Calculated properties

Au2S (No. 224) was studied in r²SCAN+rVV10, where its theoretical bandgap energy equals 2.31 eV.
Within HSE06, on the structure from r²SCAN, Gd9Ti6NbO28 (Pm) is found to have a high-frequency dielectric constant ε∞ of 4.74.
Within PBEsol, Sc3B3N (Cmcm) is found to have a V/N of 11.1 Å³/atom.
Within r²SCAN+rVV10, the (100) surface plane of CsW(O2)F5 (No. 5) is found to have an ionisation energy of 7.44 eV.
Within r²SCAN, MgBe3O4 (No. 31) is found to have a V/N of 7.9 Å³/atom.
ordered In0.75Al0.25Se (No. 156) was studied in HSE06, where its theoretical bandgap energy equals 1.60 eV.
Within r²SCAN, MgAl2O4 (No. 74) (temperature: 300, grain: 20) is found to have a lattice thermal conductivity κL in the c direction at 300 K from the phonon BTE with the r2SCAN functional of 47.91 W/(m·K). In the lab, MgAl2O4 (spinel, Fd-3m) shows a thermal conductivity of 14.6 W/(m K) (298 K).
The (312) surface of Mg2PtH (I4/mcm) was studied in r²SCAN, where its WF equals 3.69 eV.